First-principles data

According to r²SCAN on HSE06 geometries, Hf on Al's site next to Sc on Al's site in wurtzite AlN (space group P63mc) (charge -1, spin 1, about Cs symmetry, nucleus: Al with 4 N at 1.88 to 1.90 Å, 5.39 Å from the atom with the most spin, mean of 2 alike) has a ²⁷Al CQ of 1.88 MHz and a ∫(ρ↑ − ρ↓) dV over the atom's Voronoi cell of 0.003 electrons. According to r²SCAN on HSE06 geometries, an interstitial Rh atom (Rh_{i}) in sapphire (alumina) (charge 0, spin 1/2, about C1 symmetry, nucleus: Al with 5 O at 1.80 to 1.98 Å, 2.42 Å from the atom with the most spin) has a ²⁷Al CQ of 5.23 MHz and a ∫(ρ↑ − ρ↓) dV over the atom's Voronoi cell of -0.013 electrons.